Simulation summary

When a Fe substitutional on Si (Fe_{Si}) in 3C-SiC (No. 216) (spin state with total moment 2 μB for defect charge +2 and 1 μB for defect charge +1) is calculated with HSE (remark: the spin is unsure; such energies were too low in their lab check), the vertical emission energy for radiative capture of an electron by the defect in charge state +2 is 1.91 eV and the vertical photoionization energy for hole emission from charge state +2 is 0.32 eV.
We ran HISS on Os on Al's site in wurtzite AlN (P63mc) (net spin 2 μB at charge -1 and 3 μB at charge -2) (remark: such values missed their lab check) and found that its vertical emission energy for radiative capture of an electron by the defect in charge state -1 is 0.14 eV and its vertical photoionization energy for hole emission from charge state -1 is 6.48 eV.
We ran HSE on Zn on Si's site next to interstitial Cu in diamond cubic Si (Fd-3m) (net spin 2 μB at charge +1 and 1 μB at charge 0) (remark: the spin is unsure; such energies were too low in their lab check) and found that its vertical emission energy for radiative capture of an electron by the defect in charge state +1 is 0.98 eV and its vertical photoionization energy for hole emission from charge state +1 is 0.17 eV.
When a S substitutional on O (S_{O}) in monoclinic Ga2O3 (oxygen site having 3 gallium neighbours, mean distance 1.91 Å, excess of spin-up over spin-down worth 1 μB at charge +3 and 0 μB at charge +2) is calculated with DD-r2SCAN (remark: one charge is never the lowest (negative U); such values missed their lab check), the vertical emission energy for radiative capture of an electron by the defect in charge state +3 is 3.04 eV and the vertical optical ionization energy, electron to the conduction band, initial charge state +2 is 5.50 eV.
We ran DD-r2SCAN on a N substitutional on O next to a vacant O site (N_{O}–Va_{O}) in baddeleyite-type HfO2 (O sites: CN = 4 to Hf, d_avg = 2.20 Å, and CN = 3 to Hf, d_avg = 2.08 Å, M = 1 μB (q = 0), 0 μB (q = -1), metastable at q = -1) (remark: the host also self-traps holes; such values missed their lab check) and found that its vertical emission energy for radiative capture of a hole by the defect in charge state -1 is 3.98 eV and its vertical photoionization energy for hole emission from charge state 0 is 6.01 eV.
We ran DD-r2SCAN on an Os substitutional on Ti (Os_{Ti}) in rutile (TiO2) (spin state with total moment 3 μB for defect charge +1 and 2 μB for defect charge 0) (remark: depends on the cell's size; such values missed their lab check) and found that its vertical emission energy for radiative capture of an electron by the defect in charge state +1 is 0.27 eV and its vertical optical ionization energy, electron to the conduction band, initial charge state 0 is 1.99 eV.
We ran r²SCAN on Pb on Zr's site in monoclinic ZrO2 (P21/c) (net spin 1 μB at charge -1 and 0 μB at charge -2) (remark: one charge is never the lowest (negative U); the host also self-traps holes; such energies were too low in their lab check) and found that its vertical emission energy for radiative capture of a hole by the defect in charge state -2 is 1.34 eV and its vertical photoionization energy for hole emission from charge state -1 is 3.13 eV.
We ran HISS on a Na substitutional on Ca (Na_{Ca}) in CaF2 (No. 225) (spin state with total moment 1 μB for defect charge 0 and 0 μB for defect charge -1) (remark: such values missed their lab check) and found that its vertical emission energy for radiative capture of an electron by the defect in charge state 0 is 5.20 eV and its vertical photoionization energy for hole emission from charge state 0 is 5.40 eV.
We ran HSE on Ga on P's site in zinc-blende GaP (F-43m) (net spin 3 μB at charge +1 and 2 μB at charge 0) (remark: the spin is unsure; such energies were too low in their lab check) and found that its vertical emission energy for radiative capture of an electron by the defect in charge state +1 is 1.48 eV, its vertical optical ionization energy, electron to the conduction band, initial charge state 0 is 2.08 eV, its vertical emission energy for radiative capture of a hole by the defect in charge state 0 is 0.18 eV and its vertical photoionization energy for hole emission from charge state +1 is 0.78 eV.
We ran DD-r2SCAN on the Cu interstitial (Cu_{i}) in zinc-blende Si0.5Ge0.5 (ordered-alloy cell, N↑ − N↓ equivalent to 0 μB with defect charge +1 and 1 μB with defect charge 0) (remark: such values missed their lab check) and found that its vertical emission energy for radiative capture of an electron by the defect in charge state +1 is 0.27 eV, its vertical optical ionization energy, electron to the conduction band, initial charge state 0 is 0.30 eV, its vertical emission energy for radiative capture of a hole by the defect in charge state 0 is 0.80 eV and its vertical photoionization energy for hole emission from charge state +1 is 0.83 eV.
When a Ca substitutional on Ga next to a vacant Ga site (Ca_{Ga}–Va_{Ga}) in wurtzite GaN (No. 186) (spin state with total moment 1 μB for defect charge +1 and 0 μB for defect charge 0) is calculated with HISS (remark: the same atoms are lower as another defect; such values missed their lab check), the vertical emission energy for radiative capture of an electron by the defect in charge state +1 is 1.90 eV, the vertical optical ionization energy, electron to the conduction band, initial charge state 0 is 3.43 eV, the vertical emission energy for radiative capture of a hole by the defect in charge state 0 is 0.63 eV and the vertical photoionization energy for hole emission from charge state +1 is 2.16 eV.
We ran DD-r2SCAN on a N substitutional on O (N_{O}) in rhombohedral LaAlO3 (spin state with total moment 1 μB for defect charge +4 and 0 μB for defect charge +3) (remark: it has rearranged away from the named sites; such values missed their lab check) and found that its vertical emission energy for radiative capture of an electron by the defect in charge state +4 is 3.65 eV and its vertical photoionization energy for hole emission from charge state +4 is 2.60 eV.
We ran HISS on a divacancy (V2) (Va_{C}–Va_{C}) in cubic diamond (C) (spin state with total moment 1 μB for defect charge -1 and 0 μB for defect charge -2) (remark: the spin is unsure; may be a broken-symmetry spin state; such values missed their lab check) and found that its vertical emission energy for radiative capture of an electron by the defect in charge state -1 is 2.40 eV, its vertical optical ionization energy, electron to the conduction band, initial charge state -2 is 2.60 eV, its vertical emission energy for radiative capture of a hole by the defect in charge state -2 is 3.41 eV and its vertical photoionization energy for hole emission from charge state -1 is 3.62 eV.
We ran DD-r2SCAN on Pb on Al's site in α-Al2O3 (R-3c) (net spin 0 μB at charge +1 and 1 μB at charge 0) (remark: such values missed their lab check) and found that its vertical emission energy for radiative capture of an electron by the defect in charge state +1 is 3.21 eV, its vertical optical ionization energy, electron to the conduction band, initial charge state 0 is 6.50 eV, its vertical emission energy for radiative capture of a hole by the defect in charge state 0 is 3.65 eV and its vertical photoionization energy for hole emission from charge state +1 is 6.94 eV.
We ran HSE on Na on Mg's site in MgO (Fm-3m) (net spin 1 μB at charge 0 and 0 μB at charge -1) (remark: such energies were too low in their lab check) and found that its vertical emission energy for radiative capture of an electron by the defect in charge state 0 is 5.19 eV and its vertical photoionization energy for hole emission from charge state 0 is 1.35 eV.
We ran HISS on a Ni substitutional on Y (Ni_{Y}) in cubic Y2O3 (No. 206) (yttrium site having 6 oxygen neighbours, mean distance 2.28 Å, excess of spin-up over spin-down worth 2 μB at charge -1 and 1 μB at charge -2, charge -1 relaxed to a metastable form) (remark: the host also self-traps holes; such values missed their lab check) and found that its vertical emission energy for radiative capture of a hole by the defect in charge state -2 is 3.46 eV.
We ran DD-r2SCAN on a C substitutional on O next to the H interstitial (C_{O}–H_{i}) in ordered Hf0.5Zr0.5O2 (No. 7) (2Hf+1Zr-coordinated O site (mean 2.11 Å), net spin polarization 1 μB in the 0 charge state and 0 μB in the -1 charge state, -1 state taken in its metastable configuration) (remark: one charge is never the lowest (negative U); such values missed their lab check) and found that its vertical emission energy for radiative capture of an electron by the defect in charge state 0 is 1.92 eV and its vertical optical ionization energy, electron to the conduction band, initial charge state -1 is 4.23 eV.
We ran HISS on a S substitutional on O next to a vacant O site (S_{O}–Va_{O}) in wurtzite ZnO (No. 186) (spin state with total moment 1 μB for defect charge +1 and 0 μB for defect charge 0) (remark: one charge is never the lowest (negative U); such values missed their lab check) and found that its vertical emission energy for radiative capture of an electron by the defect in charge state +1 is 0.21 eV, its vertical optical ionization energy, electron to the conduction band, initial charge state 0 is 2.61 eV, its vertical emission energy for radiative capture of a hole by the defect in charge state 0 is 0.85 eV and its vertical photoionization energy for hole emission from charge state +1 is 3.25 eV.
We ran DD-r2SCAN on a Li substitutional on Zn next to a N substitutional on O (Li_{Zn}–N_{O}) in InGaZnO4 (No. 10) (with an ordered cation distribution, O site with local environment 2 Ga + 2 Zn, mean neighbour distance 2.03 Å, net spin moment 2 μB when the charge is +2 and 1 μB when it is +1, in a metastable geometry when it is +1) (remark: one charge is never the lowest (negative U); such values missed their lab check) and found that its vertical emission energy for radiative capture of an electron by the defect in charge state +2 is 0.65 eV, its vertical optical ionization energy, electron to the conduction band, initial charge state +1 is 3.80 eV, its vertical emission energy for radiative capture of a hole by the defect in charge state +1 is 0.29 eV and its vertical photoionization energy for hole emission from charge state +2 is 3.44 eV.
When a Nb substitutional on Cd (Nb_{Cd}) in zinc-blende CdTe (No. 216) (spin state with total moment 1 μB for defect charge +2 and 2 μB for defect charge +1) is calculated with DD-r2SCAN (remark: such values missed their lab check), the vertical emission energy for radiative capture of an electron by the defect in charge state +2 is 1.37 eV and the vertical photoionization energy for hole emission from charge state +2 is 0.43 eV.
We ran DD-r2SCAN on a N substitutional on O (N_{O}) in zircon-type ZrSiO4 (spin state with total moment 1 μB for defect charge 0 and 0 μB for defect charge -1) (remark: such values missed their lab check) and found that its vertical emission energy for radiative capture of an electron by the defect in charge state 0 is 3.11 eV, its vertical optical ionization energy, electron to the conduction band, initial charge state -1 is 5.73 eV, its vertical emission energy for radiative capture of a hole by the defect in charge state -1 is 1.95 eV and its vertical photoionization energy for hole emission from charge state 0 is 4.57 eV.